r2SCAN meta-GGA gives orthorhombic BaCaO6SrW in P222 a formation energy from the elements of -3.05 eV/atom.